First-principles data

When Si6GeCSn4 in C2 is calculated with PET-OMAD-S (machine-learned potential), the G_Hill is 35.10 GPa, the modulus of elasticity (Hill average) is 90.88 GPa, the highest Γ-point phonon frequency of the simulation cell is 587.6 1/cm and the formation energy referenced to the Imm2 phases of Si3GeSn2 and Si3CSn2 is -28.55 meV atom⁻¹.

When MoW3O12 in Im-3m is calculated with r²SCAN, the Debye temperature from elastic wave velocities is 635.9 K.

We ran GGA-PBE on CaCdF4 in Pmmn and found that its bulk modulus B_0 is 86 GPa.

When L10 NiCu in P4/mmm is calculated with PET-OMat-S (machine-learned potential), the formation energy per atom is 0.04 eV per atom.

We ran AM05 on LaCu2 in P6/mmm (remark: doubtful: it includes the strain energy of another functional's geometry) and found that its formation energy per atom is -0.10 eV per atom.

When a (111)-oriented CoAl3 surface in Pm-3m (10.9 Å film) is calculated with GGA-PBE, the density of states within about 0.2 eV of the Fermi energy is 0.475 states/eV per atom.

When the neutral point defect W_Se (site 2 of 2) in W3S4Se2 in Cm (27-atom cell, from the pure elements) is calculated with PET-OMat-S (machine-learned potential) (remark: doubtful: it includes the strain energy of another functional's geometry), the defect formation enthalpy ΔH_f is 5.41 eV.

When the neutral point defect H_i in InAlGa2O6 in P1 (30-atom cell, from the pure elements) is calculated with LDA (remark: doubtful: it includes the strain energy of another functional's geometry), the defect formation enthalpy ΔH_f is 0.57 eV.

When the (11-20) surface of BaCaF4 in R-3m (4.1 Å film) is calculated with GGA-PBEsol, the theoretical minimum direct band gap is 5.892 eV.

When Sr2ScVO6 in I4/m is calculated with LDA, the effective mass of electrons is 0.83 m₀.

We ran MACE-MPA-0 (machine-learned potential) on CoNiB2 in C2/m (remark: without LO-TO splitting) and found that its highest phonon wavenumber at q = 0 (without LO–TO splitting) is 701 1/cm.

We ran RPBE on Nb2Se3 in P2_1/m (remark: doubtful: it includes the strain energy of another functional's geometry) and found that its formation energy per atom is -0.78 eV per atom.

When the neutral point defect V_Y in LiYGa4 in P-6m2 (36-atom cell) is calculated with SCAN, the density of states within about 0.4 eV of the Fermi energy is 0.206 states/eV per atom.

When delta-Ni2Al3 in P-3m1 is calculated with PET-OMat-S (machine-learned potential), the formation energy per atom is -0.61 eV per atom. When it is measured, the formation enthalpy is -67.5 kcal/mol (298 K).

When a neutral Ta vacancy (next to 6 N) in Mo2Ta2CN3 in P3m1 (32-atom cell, from the pure elements) is calculated with PET-MAD-S 1.6 (machine-learned potential), the defect formation enthalpy ΔH_f is 3.08 eV.

We ran PET-OMat-S (machine-learned potential) on Ta2Se3S in P3m1 (remark: doubtful: it includes the strain energy of another functional's geometry) and found that its formation energy per atom is -0.83 eV per atom.

When Fe2CoAu in Pmmm is calculated with MACE-MPA-0 (machine-learned potential) (remark: doubtful: it relaxed to a cell whose proportions differ from the given one's by over 8%), the bulk modulus B_0 is 156 GPa.

When a (11-20)-oriented LuCuS2 surface in P3m1 (7.6 Å film) is calculated with PET-OMAD-S (machine-learned potential), the specific surface energy is 0.70 J m⁻².

When BaPtSi3 in I4mm is calculated with r²SCAN, the density of states within about 0.4 eV of the Fermi energy is 0.311 states/eV per atom.

When the (11-20) surface of PbCdS2 in R-3m (6.0 Å film) is calculated with GGA-PBEsol, the ionization potential is 4.66 eV.

When La6In2CO in P4/mmm is calculated with MACE-MPA-0 (machine-learned potential), the G_Hill is 32.34 GPa, the modulus of elasticity (Hill average) is 81.83 GPa, the elastic stiffness coefficient c11 is 100.5 GPa, the elastic stiffness coefficient c12 is 35.78 GPa, the elastic stiffness coefficient c13 is 37.09 GPa and the elastic stiffness coefficient c33 is 102.1 GPa.

When the point defect In_Hg in SrHg in Pm-3m (1 in 16) is calculated with r²SCAN+D3(BJ)-ATM, the density of states within about 0.4 eV of the Fermi energy is 0.631 states/eV per atom.

We ran LDA (VWN) on a (001)-oriented rocksalt TiN surface in Fm-3m (10.6 Å film) and found that its density of states within about 0.2 eV of the Fermi energy is 0.434 states/eV per atom.

We ran GGA-PBEsol on a (110)-oriented chalcopyrite AgAlTe2 surface (8.8 Å film) and found that its ionization potential is 5.34 eV.